Calculated properties

DFT (r2SCAN) run on Zr2SrO5 [No. 1] finished: volume = 14.1 Å³ per atom
r2SCAN+rVV10 run on MnCo3Se4 [No. 129] finished: volume = 18.9 Å³ per atom
DFT (r2SCAN) run on La4Co3GeC3 [Pm-3n] finished: volume = 19.2 Å³ per atom
r2SCAN+rVV10 run on LaNbS4 [Fmm2] finished: volume = 23.9 Å³ per atom
vdW-DF3-opt2 run on AcBiOTeS [P4/nmm] finished: volume = 26.9 Å³ per atom
r2SCAN+rVV10 run on ZrMgY2Se6 [No. 43], without spin polarization finished: volume = 26.1 Å³ per atom
r2SCAN+rVV10 run on WIr2O7 [No. 7] finished: volume = 11.0 Å³ per atom
r2SCAN+rVV10 run on ordered InTe0.5S2.5 [No. 156] finished: volume = 23.8 Å³ per atom